Within rev-vdW-DF2//r²SCAN+rVV10, bis(cyclopentadienyl)dihydridomolybdenum adsorbed on amorphous Al₂O₃ surface bearing 7.2 OH groups per nm² (1.11 nm² periodic slab model) (remark: not checked against measurements; one patch of a glass that a learned potential made; the slab has a lower form) is found to have an adsorption energy of the intact molecule, negative when bound of -1.00 eV.

the bond scission of adsorbed WO₂I₂ that gives WO₂I* and I* on tungsten (110) was studied in harmonic transition-state theory on rev-vdW-DF2 (remark: this method missed its lab check on barriers), where its log10 of the forward rate constant in s⁻¹ at 200 °C equals 10.6, its log10 of the forward rate constant in s⁻¹ at 300 °C equals 10.9, its log10 of the forward rate constant in s⁻¹ at 400 °C equals 11.2, its base-10 logarithm of the per-site reverse rate constant in s⁻¹ at 300 °C and unit coverages equals 10.5 and its reactive sticking coefficient at 300 °C (log10) equals 0.0.

the gas-phase ion-pair formation e⁻ + Mo(CO)(CNMe) → Mo(CO)⁺ + CNMe⁻ (as loosely held pieces) + e⁻ (CNMe: methyl isocyanide) was studied in B2GP-PLYP-D3(BJ)//ωB97X-D3(BJ) (remark: not checked against measurements; a ground state's spin is unsure), where its thermochemical threshold Eth(0 K) equals 8.52 eV.

Within ωB97M-V//ωB97X-D3(BJ), the gas-phase dissociation IrCp(N2)⁺ → IrCp + N2⁺ (remark: not checked against measurements) is found to have a 0 K dissociation energy of 10.76 eV.

the gas-phase dissociation SiEtF2 → SiF2 + C2H5 was studied in B2GP-PLYP-D3(BJ)//ωB97X-D3(BJ) (remark: not checked against measurements), where its bond dissociation energy at 0 K equals 1.63 eV.

Within PBEsol (partly with r²SCAN force constants) + T-matrix, Hf_Sn in rutile SnO₂ (electrically neutral) (remark: not checked against measurements) is found to have a frequency of resonant phonon scattering of 2.2 THz.

an isolated system of one neutral beryllium atom and one neutral chlorine atom (lowest-energy state found, with respect to the isolated atoms) was studied in scalar-relativistic MP2 (remark: not checked against measurements), where its pair potential V(r) at r = 0.07 Å equals 8843.6 eV, its pair potential V(r) at r = 0.1 Å equals 5260.5 eV, its pair potential V(r) at r = 0.125 Å equals 3707.6 eV, its pair potential V(r) at r = 0.15 Å equals 2751.5 eV, its pair potential V(r) at r = 0.2 Å equals 1685.2 eV and its pair potential V(r) at r = 0.25 Å equals 1119.1 eV.

The reaction AlEt3 → AlEt2* + Et* (AlEt3 = triethylaluminium) at a full inhibitor layer of butanethiol (bound by BuSH → C4H9S* + ½ H2; 5.9 per nm²) on bare (110) face of molybdenum (1.54 nm² periodic slab model) was studied in r²SCAN+rVV10 (remark: not checked against measurements; a higher saddle may lie on the way; an unconfirmed saddle; the inhibitors move aside, over an unknown barrier), where its transition-state level, with the zero of energy at the separated reactants equals 2.60 eV, its barrier height measured from the adsorbed state equals 3.15 eV and its transition-state energy difference between the inhibited and uninhibited surfaces (inhibited − uninhibited, each at its best site) equals 5.10 eV.

a single Al adatom on Al(111) under 1.5% of biaxial tension was studied in r²SCAN+rVV10 (remark: this method missed its lab check on metal adatoms), where its energy change on adsorbing an isolated atom on the surface (negative if bound) equals -2.931 eV.

Within transition-state theory on optB88-vdW//r²SCAN+rVV10, the reaction N-H* + Ru(EtCp)2 → N-Ru(EtCp)* + EtCpH (Ru(EtCp)2 = bis(ethylcyclopentadienyl)ruthenium) at a full inhibitor layer of butanal (bound by butanal → C4H8O*; 0.9 per nm²) on amorphous Si₃N₄ surface with 4.3 NH₂ nm⁻² and 4.3 NH nm⁻² (1.16 nm² slab cell, gas phase at 10 Pa) (remark: not checked against measurements; its edge-sharing tetrahedra may be unusually reactive; one patch of a glass that a learned potential made; the slab has a lower form; with estimated vibrations) is found to have an Arrhenius activation energy for reaction from the adsorbed state (250 °C) of 2.26 eV, a log10 of the forward rate constant from the adsorbed state (s⁻¹) at 250 °C of -8.9, a log10 of the rate constant of the reverse reaction in s⁻¹ at 250 °C of 5.5, an Arrhenius-form activation energy for release of the gaseous product from the surface at 250 °C of 1.19 eV, a log10 k in s⁻¹ for the product desorption step at 250 °C of 7.0 and a lg of the reactive collision probability at the surface at 250 °C of -15.8.

SiFI₃(a) → SiFI₂(a) + I(a) on the Si-terminated (112) face of the tetragonal polymorph of WSi₂ was studied in harmonic transition-state theory on rev-vdW-DF2 (remark: this method missed its lab check on barriers; the surface itself rearranges; the saddle is mainly another motion than the bond's breaking), where its base-10 logarithm of the per-site reverse rate constant in s⁻¹ at 300 °C and unit coverages equals -4.4.

ScCu₂Si₂ (I4/mmm) (r²SCAN geometry) was studied in r²SCAN + Boltzmann transport with a constant mean free path (remark: this method missed its lab check), where its apparent charge-carrier density from the modulus of the mean Hall constant at 295 K equals 3.80 ×10²² cm⁻³ and its ratio of Hall mobility to mean free path (in nm) at 295 K equals 0.892 cm²/Vs.

Within scalar-relativistic CCSD(T), an isolated system of one neutral helium atom and one neutral thallium atom (lowest-energy state found, with respect to the isolated atoms) (remark: not checked against measurements; lacks spin-orbit coupling, which matters here) is found to have a pair potential V(r) at r = 2 Å of 0.737 eV, a pair potential V(r) at r = 2.2 Å of 0.364 eV, a pair potential V(r) at r = 2.4 Å of 0.172 eV, a pair potential V(r) at r = 2.6 Å of 0.075 eV and a pair potential V(r) at r = 2.8 Å of 0.027 eV.

SiH₂CH₃(a) → SiHCH₃(a) + H(a) on the Si-terminated (110) face of Mo₃Si was studied in optB88-vdW//rev-vdW-DF2 (remark: not checked against measurements), where its surface reaction energy ΔE, each adsorbate in its own cell equals 0.13 eV.

Within r2SCAN meta-GGA, Siᵢ in diamond (C) (charge state -1, 1 unpaired electron) is found to have a Si self-force constant along the softest principal axis of 46.5 eV/Å², an on-site force constant of Si along the intermediate principal axis of 47.9 eV/Å² and an on-site force constant of Si along the stiffest direction of 72.3 eV/Å².

An O atom (bonded to 2 Ga and 1 Zn at 1.81 to 1.97 Å) in amorphous indium gallium zinc oxide with an atomic ratio of In:Ga:Zn = 1:3:6 (quenched sample no. 1, free of defects) was studied in r2SCAN meta-GGA (remark: such values missed their lab check; a learned potential made the glass), where its C_Q(¹⁷O) equals 5.80 MHz and its asymmetry parameter η of the electric field gradient tensor equals 0.52.